DFT results

- RbLi₂(BH₄)₃ (P6₂22, hexagonal), p-type conduction: HSE06 + spin-orbit coupling Seebeck coefficient at 600 K (doping 1e+18 per cm³) 699 μV/K, Seebeck coefficient at 600 K (doping 1e+19 per cm³) 501 μV/K, Seebeck coefficient at 600 K (doping 1e+20 per cm³) 307 μV/K, Seebeck coefficient at 600 K (doping 1e+21 per cm³) 146 μV/K
- CaBiO₃ (R3, rhombohedral), electron transport: HSE06 + spin-orbit coupling Seebeck coefficient at 600 K (doping 1e+18 per cm³) -621 μV/K, Seebeck coefficient at 600 K (doping 1e+19 per cm³) -423 μV/K, Seebeck coefficient at 600 K (doping 1e+20 per cm³) -231 μV/K, Seebeck coefficient at 600 K (doping 1e+21 per cm³) -83 μV/K
- SrCuNb₂O₆F (I-4m2, tetragonal), electron transport: r2SCAN + spin-orbit coupling (remark: The undoped crystal's own electrons and holes change the coefficient by 10 μV/K or more up to 10¹⁹ per cm³ at 300 K, up to 10²⁰ at 600 K and up to 10²⁰ at 900 K, and the second set's often at heavier doping and lower temperature too. Those values hang on the gap, and on giving electrons and holes the same relaxation time. r2SCAN usually makes a gap too narrow. HSE06 gives these bands a gap of 1.28 eV) Seebeck coefficient at 600 K (doping 1e+18 per cm³) -200 μV/K, Seebeck coefficient at 600 K (doping 1e+19 per cm³) -199 μV/K, Seebeck coefficient at 600 K (doping 1e+20 per cm³) -177 μV/K, Seebeck coefficient at 600 K (doping 1e+21 per cm³) -48 μV/K
- orthorhombic-I zirconia, p-type conduction: HSE06 + spin-orbit coupling Seebeck coefficient at 600 K (doping 1e+18 per cm³) 798 μV/K, Seebeck coefficient at 600 K (doping 1e+19 per cm³) 600 μV/K, Seebeck coefficient at 600 K (doping 1e+20 per cm³) 402 μV/K, Seebeck coefficient at 600 K (doping 1e+21 per cm³) 214 μV/K
- AgSbTeO₆ (P-31c, trigonal), p-type conduction: HSE06 + spin-orbit coupling Seebeck coefficient at 600 K (doping 1e+18 per cm³) 810 μV/K, Seebeck coefficient at 600 K (doping 1e+19 per cm³) 612 μV/K, Seebeck coefficient at 600 K (doping 1e+20 per cm³) 413 μV/K, Seebeck coefficient at 600 K (doping 1e+21 per cm³) 212 μV/K
- Lu₂O₂(O₂) (C2/m, monoclinic), p-type conduction: r2SCAN + spin-orbit coupling Seebeck coefficient at 600 K (doping 1e+18 per cm³) 762 μV/K, Seebeck coefficient at 600 K (doping 1e+19 per cm³) 564 μV/K, Seebeck coefficient at 600 K (doping 1e+20 per cm³) 367 μV/K, Seebeck coefficient at 600 K (doping 1e+21 per cm³) 190 μV/K
- Hg₂CdO₂(SO₄) (P-1, triclinic), electron transport: r2SCAN + spin-orbit coupling Seebeck coefficient at 600 K (doping 1e+18 per cm³) -498 μV/K, Seebeck coefficient at 600 K (doping 1e+19 per cm³) -303 μV/K, Seebeck coefficient at 600 K (doping 1e+20 per cm³) -128 μV/K
- SrCaAs₂O₇ (P-1, triclinic), electron transport: HSE06 + spin-orbit coupling Seebeck coefficient at 600 K (doping 1e+18 per cm³) -487 μV/K, Seebeck coefficient at 600 K (doping 1e+19 per cm³) -292 μV/K, Seebeck coefficient at 600 K (doping 1e+20 per cm³) -120 μV/K
- germanium dioxide (C2, monoclinic), electron transport: r2SCAN + spin-orbit coupling Seebeck coefficient at 600 K (doping 1e+18 per cm³) -491 μV/K, Seebeck coefficient at 600 K (doping 1e+19 per cm³) -295 μV/K, Seebeck coefficient at 600 K (doping 1e+20 per cm³) -122 μV/K
- TeSe₃O₉ (Cc, monoclinic), p-type conduction: r2SCAN + spin-orbit coupling (remark: The holes are so heavy that they may hop rather than move in bands, which the calculation assumes) Seebeck coefficient at 600 K (doping 1e+18 per cm³) 788 μV/K, Seebeck coefficient at 600 K (doping 1e+19 per cm³) 590 μV/K, Seebeck coefficient at 600 K (doping 1e+20 per cm³) 391 μV/K, Seebeck coefficient at 600 K (doping 1e+21 per cm³) 188 μV/K
- rubidium oxalate (Pbam, orthorhombic), p-type conduction: r2SCAN + spin-orbit coupling (remark: The holes are so heavy that they may hop rather than move in bands, which the calculation assumes) Seebeck coefficient at 600 K (doping 1e+18 per cm³) 812 μV/K, Seebeck coefficient at 600 K (doping 1e+19 per cm³) 613 μV/K, Seebeck coefficient at 600 K (doping 1e+20 per cm³) 415 μV/K, Seebeck coefficient at 600 K (doping 1e+21 per cm³) 217 μV/K
- Ag₃Sn₂Ge₃P₆ (I-43m, cubic), electron transport: r2SCAN + spin-orbit coupling (remark: The undoped crystal's own electrons and holes change the coefficient by 10 μV/K or more up to 10¹⁸ per cm³ at 300 K, up to 10¹⁹ at 600 K and up to 10²⁰ at 900 K, and the second set's often at heavier doping and lower temperature too. Those values hang on the gap, and on giving electrons and holes the same relaxation time. r2SCAN usually makes a gap too narrow. HSE06 gives these bands a gap of 0.49 eV) Seebeck coefficient at 600 K (doping 1e+18 per cm³) -128 μV/K, Seebeck coefficient at 600 K (doping 1e+19 per cm³) -234 μV/K, Seebeck coefficient at 600 K (doping 1e+20 per cm³) -184 μV/K, Seebeck coefficient at 600 K (doping 1e+21 per cm³) -73 μV/K
- Pt2NiGe (Fmmm), holes: HSE06 + spin-orbit coupling Seebeck coefficient at 600 K (doping 1e+18 per cm³) 29 μV/K, Seebeck coefficient at 600 K (doping 1e+19 per cm³) 29 μV/K, Seebeck coefficient at 600 K (doping 1e+20 per cm³) 34 μV/K, Seebeck coefficient at 600 K (doping 1e+21 per cm³) 58 μV/K
- BaSc2Si3O10 (P21/m), holes: HSE06 + spin-orbit coupling (remark: The holes are so heavy that they may hop rather than move in bands, which the calculation assumes) Seebeck coefficient at 600 K (doping 1e+18 per cm³) 776 μV/K, Seebeck coefficient at 600 K (doping 1e+19 per cm³) 578 μV/K, Seebeck coefficient at 600 K (doping 1e+20 per cm³) 380 μV/K, Seebeck coefficient at 600 K (doping 1e+21 per cm³) 185 μV/K
- Hf₃ZrO₈ (P-1, triclinic), electron transport: r2SCAN + spin-orbit coupling Seebeck coefficient at 600 K (doping 1e+18 per cm³) -689 μV/K, Seebeck coefficient at 600 K (doping 1e+19 per cm³) -491 μV/K, Seebeck coefficient at 600 K (doping 1e+20 per cm³) -296 μV/K, Seebeck coefficient at 600 K (doping 1e+21 per cm³) -123 μV/K
- Se₂S (P2₁, monoclinic), p-type conduction: r2SCAN + spin-orbit coupling Seebeck coefficient at 600 K (doping 1e+18 per cm³) 614 μV/K, Seebeck coefficient at 600 K (doping 1e+19 per cm³) 418 μV/K, Seebeck coefficient at 600 K (doping 1e+20 per cm³) 234 μV/K, Seebeck coefficient at 600 K (doping 1e+21 per cm³) 113 μV/K